W adatom on Ti(0001) by PBEsol (remark: the program warned about an electronic state; functionals disagree on its spin) -> minimum adatom–Ti distance at the TS of the lowest-barrier hop 2.29 Å, adatom z coordinate at the saddle point of the easiest hop, with the clean surface's topmost atom at z = 0 1.53 Å, absolute value of the Hirshfeld-projected spin moment on the adatom, easiest-hop TS 0.00 μ_B